First-principles data

Formula, Symmetry, Theory, Valence band effective density of states Nv at 300 K [cm^-3], Splitting between the top valence band and the next same-spin band [eV], Absolute VBM↑–VBM↓ separation [eV]
CsTlCrCl6, P312, r2SCAN+U+rVV10, 1.1e+21, 1.57, 1.39
LuRhF7, P21, DFT-r2SCAN, 6.9e+20, 0.00, 0.27